formula  system  functional  remark  eQV_zz/h at the ⁷⁵As nucleus [MHz]
gallium arsenide (GaAs)  Hᵢ–O_{As}, charge +1, spin 1/2, about Cs symmetry, nucleus: As with 4 Ga at 2.45 Å, 6.09 Å from the atom with the most spin, mean of 2 alike  DD-PBE0 on HSE06 geometries  this charge is never the stable one; the sign means little, as η is near 1  -4.10